NaCa2AlS4 (space group I-42m)
functional: HSE06
remark: doubtful: it relaxed to a cell whose proportions differ from the given one's by over 8%; without LO-TO splitting
highest-frequency Γ mode without LO–TO splitting: 429 1/cm

AlB2GaN4 (space group #8), (100)-plane biaxial strain: -2.4%, cell clamped out of plane
functional: r2SCAN
strain energy: 21.94 meV/atom
mean in-plane stress σ∥ (positive = tensile): -17.97 GPa